Computed values

- (0001) Tl3SbS3 surface (R3m): r2SCAN+rVV10 surface energy 0.32 J/m2
- NiIrGe2 (Pmn21): r2SCAN+rVV10 E_f -0.35 eV atom⁻¹
- Zr3Sb (P42/n): r²SCAN compression modulus 112 GPa
- Sc5Ta6N12 (R-3m): PBEsol V/N 10.5 Å^3/atom
- Tl2Zn3F8 (C2/m): r²SCAN E_f -2.37 eV atom⁻¹
- Y11Ge10 (I4/mmm): r²SCAN E_f -0.96 eV atom⁻¹
- ZnBeGaPN4 (Pc), (230) surface: r²SCAN (remark: may be polar) surface energy 1.71 J/m2
- La2O3 (R-3m): r2SCAN, with faces that a learned potential relaxed and DFT didn't E_form of a 5 nm particle from MLFF-relaxed slabs not re-relaxed in DFT -3.515 eV atom⁻¹
- Li21Pd16H21 (I4/mmm): r²SCAN volumetric mass density 5.51 g/cm3, energy relative to the most stable decomposition products 13 meV atom⁻¹, atomisation energy per atom 2.97 eV atom⁻¹, electronic density of states at the Fermi level N(EF) 0.14 per eV per atom
- Pt3In5 (C2/m), vacancy: Pt1: r2SCAN, with the LDA for the positron, unrelaxed (remark: may be much too long) positron lifetime with Pt1 missing 217 ps
- CsRuIr2As3 (P21/m), (001) surface: r²SCAN surface energy 0.18 J/m2
- Hf2Te (P4/nmm): r2SCAN+D3 V/N 24.3 Å^3/atom